{"formula": "amorphous phase of GeS2", "case": "reaction Ge-S + HBr → Ge-Br + H-S of one molecule with one Ge-S bond, at one 2.14 Å bond picked for a low product, with the attacked Ge bonded to 3 S, and the leaving S to 2 Ge at an angle of 104° to the bond, before the molecule comes", "xc": "r2SCAN+rVV10", "remark": "a learned potential made the glass", "net atomic charge on the attacked Ge (Bader) [e]": 1.31, "QTAIM charge of the leaving S atom [e]": -0.64}
{"formula": "amorphous phase of GeSe2", "case": "reaction Ge-Se + H2S → Ge-SH + H-Se of one molecule with one Ge-Se bond, at one 2.36 Å bond picked as typical, with the attacked Ge bonded to 4 Se, and the leaving Se to 2 Ge at an angle of 102° to the bond, in the product", "xc": "r2SCAN+rVV10", "remark": "a learned potential made the glass", "net atomic charge on the attacked Ge (Bader) [e]": 1.08, "QTAIM charge of the leaving Se atom [e]": -0.16, "q_Bader(S of the molecule) [e]": -0.36, "net atomic charge of the transferred H from Bader analysis [e]": -0.03}